{"formula": "baddeleyite-type HfO2", "case": "C_O, at the O site with 4 Hf neighbors (average distance 2.20 Å), spin moment 0 μB in the 0 charge state and 1 μB in the -1 charge state", "xc": "HISS", "remark": "one charge is never the lowest (negative U); a lower electronic state was found; one vibration describes it poorly; from an extrapolated curve; such values missed their lab check", "S (q = -1, from the q = 0 geometry)": 110}